amorphous InGaZnO4, O atom (of a hydroxyl; neighbours Ga at 1.88 Å (which has 4 O), Zn at 2.06 Å (5 O); H at 0.992 Å; 0.99 Å from the defect) at interstitial H (charge +1; as a hydroxyl; nearest metals Zn at 2.3 Å, Ga at 2.4 Å, Zn at 2.8 Å, In at 3.0 Å and Ga at 3.1 Å) by LAK with a full core hole on r2SCAN geometries (remark: such values missed their lab check; a learned potential made the glass; the structure isn't a minimum in HSE06; includes a lasting rearrangement of the glass) -> O K-edge XAS onset shift vs. the same atom in the defect-free structure 2.11 eV, E_centroid(with defect) − E_centroid(without defect) for the same atom's O K-edge absorption 0.95 eV